First-principles data

At the HSE06 level, a (100)-oriented slab of BeTl2SiTe4 (slab thickness of about 8 Å, indexed in the ordered cell, Te atoms nearest the surface replaced with Se) shows a calculated min. direct gap of 1.302 eV.

According to HISS, GaSF in No. 160 has a calculated min. direct gap of 5.180 eV.

According to GAM, ScTiTaO6 in No. 102 has a calculated min. direct gap of 2.338 eV.

According to PBEsol, the Sr2CN2F2 (11-20) surface in No. 164 (slab thickness = 4.0 Å) has a calculated min. direct gap of 3.226 eV.